Calculated properties

According to r²SCAN (CP2K, relaxed), O hopping along Si²⁺-O-Si⁴⁺ at a Si(001)/SiO2 interface, model B (across 32: Si-O-Si 168°) at +7.5% strain has an energy change in the hop of 0.00127 eV and a migration barrier of 2.14 eV.
According to PET-MAD (a learned potential), Si hopping along O-Si⁴⁺-O in amorphous SiO2, model E (around 32: Si-O-Si 120° and 133°) has an energy change in the hop of 0.591 eV and a migration barrier of 1.27 eV.
According to PET-MAD (a learned potential), the nitrogen jump from one O-site CH$_{2}$ to another via Si⁴⁺, around site 4 (Si-O-Si bond angles 128° and 177°) in model A of the Si(110)/SiO$_{2}$ interface strained by -1.2% has an energy change in the hop of 0.409 eV and a migration barrier of 1.73 eV.
At the PET-MAD (a learned potential) level, the C jump along Si(0)-Si(2+)-O in model A of the SiO$_{2}$/Si(001) interface (entry 55, Si-Si bond length 2.37 Å, Si-O-Si bond angle 148°) at an applied strain of -6.0% shows an energy change in the hop of 1.87 eV and a migration barrier of 3.13 eV.
At the PET-MAD (a learned potential) level, Ge hopping along O-Si⁴⁺-O at a Si(110)/SiO2 interface, model A (around 8: Si-O-Si 129° and 153°) shows an energy change in the hop of -0.231 eV and a migration barrier of 0.527 eV.
At the PET-MAD (a learned potential) level, carbon migrating along a path of two O-substituting CH$_{2}$ units joined by Si⁴⁺ at the interface between (110) silicon and SiO$_{2}$ (model D, around site 28, with Si–O–Si angles of 158° and 135°) shows an energy change in the hop of 0.474 eV and a migration barrier of 4.41 eV.
According to PET-MAD (a learned potential), the O→O hop of N across Si⁴⁺ at the (111) Si/SiO$_{2}$ interface (model A, site 10, θ(Si–O–Si) = 133°, 122°) has an energy change in the hop of 0.492 eV and a migration barrier of 2.64 eV.